tetragonal SrTiO3 (I4/mcm), Mn on Ti's site, charge -2, spin 5/2, about Ci symmetry, nucleus: O with 1 Ti at 1.81 Å, 1 Mn at 2.08 Å and 4 Sr at 2.66 to 2.85 Å, 2.08 Å from the atom with the most spin, mean of 6 alike | HSE06 (remark: some of the distortion may be the host's own) | principal ¹⁷O hyperfine value (smallest in size): -8.70 MHz | principal ¹⁷O hyperfine value (middle in size): -8.80 MHz | principal ¹⁷O hyperfine value (largest in size): -11.7 MHz | core-polarization part of the isotropic ¹⁷O hyperfine coupling: 0.33 MHz
alpha-Al2O3 (R-3c), La on Al's site next to Zn on Al's site, charge 0, spin 1/2, about C1 symmetry, nucleus: O with 2 Al at 1.87 to 1.91 Å, 1 Zn at 2.06 Å, 1 O at 2.14 Å and 1 La at 2.19 Å, 2.14 Å from the atom with the most spin | HSE06 | principal ¹⁷O hyperfine value (smallest in size): -18.5 MHz | principal ¹⁷O hyperfine value (middle in size): -19.5 MHz | principal ¹⁷O hyperfine value (largest in size): -196 MHz | core-polarization part of the isotropic ¹⁷O hyperfine coupling: 49.4 MHz
monoclinic ZrO2 (P21/c), Tc on Zr's site, charge -1, spin 1, about C1 symmetry, nucleus: O with 3 Zr at 2.09 to 2.16 Å, 2.71 Å from the atom with the most spin | HSE06 | principal ¹⁷O hyperfine value (smallest in size): -10.2 MHz | principal ¹⁷O hyperfine value (middle in size): -10.7 MHz | principal ¹⁷O hyperfine value (largest in size): -18.3 MHz | core-polarization part of the isotropic ¹⁷O hyperfine coupling: 1.87 MHz
hexagonal La₂O₃ (P3̄m1, #164), O–O defect pair (Oᵢ–Oᵢ), charge -1, spin 1/2, about C1 symmetry, nucleus: O with 4 La at 2.34 to 2.41 Å and 2 O at 2.41 to 2.56 Å, 2.41 Å from the atom with the most spin | HSE06 (remark: this charge is never the stable one) | principal ¹⁷O hyperfine value (smallest in size): -3.50 MHz | principal ¹⁷O hyperfine value (middle in size): -3.62 MHz | principal ¹⁷O hyperfine value (largest in size): -69.8 MHz | core-polarization part of the isotropic ¹⁷O hyperfine coupling: 19.1 MHz